Task: estimate the r2SCAN-L result for La3ScS4 [Pm-3m].
Answer: volume per atom 23.8 Å^3/atom

Q: What does r²SCAN give for Ag2ZnPbTe4 [I-4]?
A: The calculated density is 6.280 g/cm^3, the mean distance to the closest neighbouring atom is 2.716 Å, the length of lattice vector a is 6.452 Å, the lattice parameter c is 12.69 Å and the average nearest-neighbor distance at the 4-coordinate Pb site is 2.908 Å.

Task: estimate the r²SCAN result for Ga2AlP2As [I-4m2] ((001)-plane biaxial strain: -1.5%).
Answer: perpendicular strain ε_⊥ along the (001) normal 1.330 %

Task: estimate the MACE-MPA-0 (machine-learned potential) result for Na2SiP2 [Ibam].
Answer: volume per atom 22.1 Å^3/atom